First-principles data

Q: What does Stillinger-Weber (force field) give for cubic Zn₃HgTe₄ (P4̄3m, no. 215)?
A: The shear modulus (Hill average) is 19.72 GPa, the Young's modulus (Hill average) is 52.64 GPa, the energy of mixing from HgTe and ZnTe in the F-43m structure is 5.955 meV/atom, the Poisson's ratio (Hill average) is 0.335, the longitudinal speed of sound in a polycrystal is 3.532 km/s and the transverse speed of sound in a polycrystal is 1.761 km/s.

Task: estimate the SevenNet-0+D3(BJ) (machine-learned potential) result for monoclinic Sn₃S₄Se₂ (C2/m, no. 12).
Answer: shear modulus (Hill average) 15.17 GPa, Young's modulus (Hill average) 38.28 GPa and Poisson's ratio (Hill average) 0.262

Task: estimate the GGA-PBE result for orthorhombic W₂MoSi₆ (C222, no. 21) (remark: doubtful).
Answer: shear modulus (Hill average) 149.2 GPa, Young's modulus (Hill average) 363.8 GPa, Poisson's ratio (Hill average) 0.219, longitudinal speed of sound in a polycrystal 6.954 km/s, transverse speed of sound in a polycrystal 4.169 km/s and elastic Debye temperature 575.4 K

Q: What does GGA-PBE give for cubic Zn₄S₃O (P4̄3m, no. 215)?
A: The shear modulus (Hill average) is 34.12 GPa, the Young's modulus (Hill average) is 89.69 GPa, the energy of mixing from ZnO and ZnS in the F-43m structure is 68.97 meV/atom, the Poisson's ratio (Hill average) is 0.314, the longitudinal speed of sound in a polycrystal is 5.399 km/s and the transverse speed of sound in a polycrystal is 2.810 km/s.

Q: What does PET-MAD-S 1.6 (machine-learned potential) give for monoclinic Si₄GeC₂Sn (Pm, no. 6)?
A: The shear modulus (Hill average) is 66.82 GPa, the Young's modulus (Hill average) is 166.5 GPa, the highest zone-centre vibration of the computed cell is 806.3 cm⁻¹, the Poisson's ratio (Hill average) is 0.246, the longitudinal speed of sound in a polycrystal is 6.869 km/s and the transverse speed of sound in a polycrystal is 3.988 km/s.

Task: estimate the SevenNet-0 (machine-learned potential) result for rhombohedral Na₈HfO₆ (R3̄, no. 148).
Answer: shear modulus (Hill average) 27.26 GPa, Young's modulus (Hill average) 71.23 GPa, elastic constant C11 105.6 GPa, elastic constant C12 58.01 GPa, elastic constant C13 40.33 GPa and elastic constant C33 76.87 GPa

Q: What does GGA-PBEsol give for cubic AlIn₃N₄ (P4̄3m, no. 215)?
A: The shear modulus (Hill average) is 64.55 GPa, the Young's modulus (Hill average) is 169.4 GPa, the energy of mixing from AlN and InN in the F-43m structure is 32.66 meV/atom, the Poisson's ratio (Hill average) is 0.312, the Vickers hardness (empirical estimate) is 9.747 GPa and the longitudinal speed of sound in a polycrystal is 6.123 km/s.

Task: estimate the GGA-PBEsol result for cubic perovskite CsCdBr₃.
Answer: shear modulus (Hill average) 13.61 GPa, Young's modulus (Hill average) 35.44 GPa, elastic constant C11 54.70 GPa, elastic constant C12 17.33 GPa, elastic constant C44 10.99 GPa and Poisson's ratio (Hill average) 0.302
Experimentally, CsCdBr3 (P63/mmc) has a shear modulus of 4.5 GPa (G44 = G55, approximate).